Simulation summary

HSE06+D3(BJ) gives C2H6Se6 in #14 (under 6 GPa pressure) a volume per atom of 13 Å³/atom.

r2SCAN predicts that Hg5MgSe5Te in #25 has a theoretical density of 7.109 g/cm³, an average nearest-neighbor distance ⟨dNN⟩ of 2.674 Å, a lattice parameter along the a axis of 4.417 Å, a lattice constant b of 4.422 Å, a cell parameter along the c axis of 18.54 Å and an avg. NN distance at the Mg site (4 neighbors) of 2.679 Å.

r2SCAN gives MgSe4V2 in #227 a density of states N(E) averaged over approximately EF ± 0.4 eV of 0.668 states/eV per atom, a spin polarization near the Fermi level of 99.32 % and a max. atomic spin moment ms of 2.010 Bohr magnetons.

B3PW91 predicts that Ba3Nb2O9Sr in #164 (uniaxially strained by -1.2% along [11-20]) has a calculated VBM–CBM gap of 4.8 eV.

OFR2 gives Cr2LuO8Y in #119 (ISPIN = 1) a density of states N(E) averaged over approximately EF ± 0.4 eV of 0.783 states/eV per atom.

BEEF-vdW gives Ga3AlBAs5 in R3m a heat of formation of -0.2 eV per atom.

r2SCAN gives Al5IrTa2 in #12 a volume per atom of 16 Å³/atom.

PBEsol predicts that MgSe4Te2Zn5 in #157 has a volume per atom of 25 Å³/atom.